DFT results

[RPBE] (11-21) twin grain boundary in WC-structure MoP (remark: not checked against measurements): grain boundary formation energy = 0.965 J/m^2
[r²SCAN] Σ5(210)[001] symmetric tilt GB in fcc Ir (remark: this method missed its lab check): GBE = 1.634 J/m^2, interfacial excess volume per unit area = 0.40 Å
[RPBE] (11-21) symmetric tilt boundary about the [1-100] axis in hexagonal close-packed Ru (remark: the same calculation in r2SCAN missed its lab check): grain boundary formation energy = 0.902 J/m^2
[r²SCAN] Σ35 (513)[11-2] symmetric tilt grain boundary in fcc Cu (remark: this method missed its lab check): GBE = 0.798 J/m^2, interfacial excess volume per unit area = 0.25 Å
[RPBE] Σ5 (430)/(100)[001] asymmetric tilt grain boundary in CsCl-type NiAl (remark: not checked against measurements): grain boundary formation energy = 1.107 J/m^2
[GGA-PBEsol] the Σ9 (11 11 -1)/(-1-11)[1-10] asymmetric tilt grain boundary in fcc Rh (remark: the same calculation in r2SCAN missed its lab check): grain boundary formation energy = 1.459 J/m^2
[GGA-PBEsol] Σ3 [1-10] asymmetric tilt grain boundary with boundary planes (22-1) and (001) in bcc Mo (remark: the same calculation in r2SCAN missed its lab check): grain boundary formation energy = 1.356 J/m^2
[GGA-PBEsol] Σ35 (513)[11-2] symmetric tilt grain boundary in bcc Ta (remark: the same calculation in r2SCAN missed its lab check; may depend on the cell's size): grain boundary formation energy = 1.589 J/m^2